Calculated properties

1. amorphous gallium zinc oxide with an atomic Ga:Zn ratio of 1:5, Zn atom (bonded to 4 O; 2.98 Å from the defect) at an O vacancy holding two H (charge +2; as one H on metal and a hydroxyl; the missing O was bonded to 2 Ga and 1 Zn; nearest metals Ga at 1.7 Å, Zn at 2.0 Å, Ga at 2.9 Å, Zn at 3.0 Å and Ga at 3.3 Å): LAK on r²SCAN geometries (remark: such values missed their lab check; a learned potential made the glass) C_Q(⁶⁷Zn) 47.5 MHz
2. amorphous gallium zinc oxide with an atomic Ga:Zn ratio of 2:1, Zn atom (bonded to 4 O at 1.93 to 2.11 Å), undefected host, quenched structure no. 8: r²SCAN with semicore states (remark: such values missed their lab check; a learned potential made the glass) C_Q(⁶⁷Zn) 20.3 MHz